## cubic In4SnSe4 (#205)
r2SCAN+rVV10 results
gap slope with pressure: 95.5 meV/GPa
theoretical gap slope with log volume: -2.87 eV
theoretical least direct gap slope with log volume: -2.87 eV
hydrostatic bulk modulus: 30.0 GPa